1. amorphous Ga-Zn mixed oxide with a molar Ga-to-Zn ratio of 5:1, Ga atom (bonded to 4 O; 3.43 Å from the defect) at an O vacancy holding one H (charge +1; as H on metal; the missing O was bonded to 3 Ga; nearest metals Ga at 1.8 Å, Ga at 2.2 Å, Ga at 2.4 Å, Ga at 3.3 Å and Ga at 3.5 Å): HSE06 on r²SCAN geometries (remark: such values missed their lab check; a learned potential made the glass) gallium-71 quadrupolar coupling C_Q 21.4 MHz
2. a-InGaZnO<sub>4</sub> cooled at a rate of 3 × 10¹² K/s, Ga atom (bonded to 5 O; 3.58 Å from the defect) at an O vacancy holding one H (charge -1; as H on metal; the missing O was bonded to 1 In, 1 Ga and 2 Zn; nearest metals Zn at 1.6 Å, Zn at 1.9 Å, Ga at 2.2 Å, In at 2.6 Å and Ga at 3.0 Å): LAK on r²SCAN geometries (remark: such values missed their lab check; a learned potential made the glass; metals trap two of the electrons, and in HSE06 such forms are almost never as stable as charge +1) gallium-71 quadrupolar coupling C_Q -16.4 MHz
3. amorphous phase of In-Ga-Zn-O with 2:1:1 cation stoichiometry, Ga atom (bonded to 4 O at 1.82 to 1.92 Å), undefected host, quenched structure no. 2: LAK on r²SCAN geometries (remark: such values missed their lab check; a learned potential made the glass; the sign means little, as η is near 1) gallium-71 quadrupolar coupling C_Q 19.8 MHz
4. Ga<sub>2</sub>O<sub>3</sub> (amorphous), Ga atom (bonded to 4 O; 3.95 Å from the defect) at an O vacancy (charge 0; the missing O was bonded to 3 Ga; nearest metals Ga at 1.3 Å, Ga at 1.7 Å, Ga at 2.4 Å, Ga at 3.3 Å and Ga at 3.7 Å): LAK on r²SCAN geometries (remark: such values missed their lab check; a learned potential made the glass) gallium-71 quadrupolar coupling C_Q 9.3 MHz
5. amorphous phase of In-Ga-Zn-O with 1:2:1 cation stoichiometry, Ga atom (bonded to 4 O; 3.33 Å from the defect) at an O vacancy holding one H (charge -1; as H on metal; the missing O was bonded to 1 In, 1 Ga and 1 Zn; nearest metals In at 2.0 Å, Zn at 2.1 Å, Ga at 2.6 Å, Ga at 3.2 Å and Zn at 3.5 Å): r²SCAN (remark: such values missed their lab check; a learned potential made the glass; metals trap two of the electrons, and in HSE06 such forms are almost never as stable as charge +1; includes a lasting rearrangement of the glass) gallium-71 quadrupolar coupling C_Q 9.7 MHz, asymmetry parameter η of the electric field gradient tensor 0.60
6. amorphous phase of In-Ga-Zn-O with 3:1:1 cation stoichiometry, Ga atom (bonded to 5 O; 3.45 Å from the defect) at interstitial H (charge -1; as H on metal; nearest metals In at 2.0 Å, In at 2.0 Å, In at 2.8 Å, In at 2.9 Å and In at 3.0 Å): r²SCAN (remark: such values missed their lab check; a learned potential made the glass; usually not the lowest form at this charge; includes a lasting rearrangement of the glass) gallium-71 quadrupolar coupling C_Q 6.4 MHz, asymmetry parameter η of the electric field gradient tensor 0.48
7. amorphous phase of In-Ga-Zn-O with 1:3:6 cation stoichiometry, Ga atom (bonded to 4 O at 1.81 to 1.92 Å) (the higher in coupling of 2 such), undefected host, quenched structure no. 4: r²SCAN with semicore states (remark: such values missed their lab check; a learned potential made the glass; the sign means little, as η is near 1) gallium-71 quadrupolar coupling C_Q 20.8 MHz
8. amorphous In-Ga mixed oxide with a molar In-to-Ga ratio of 3:1, Ga atom (bonded to 5 O; to 4 O without the defect; 3.88 Å from the defect) at an O vacancy (charge +2; the missing O was bonded to 3 In and 1 Ga; nearest metals Ga at 1.9 Å, In at 2.3 Å, In at 2.5 Å, In at 2.5 Å and In at 3.4 Å): r²SCAN (remark: such values missed their lab check; a learned potential made the glass; includes a lasting rearrangement of the glass) gallium-71 quadrupolar coupling C_Q -25.4 MHz, asymmetry parameter η of the electric field gradient tensor 0.39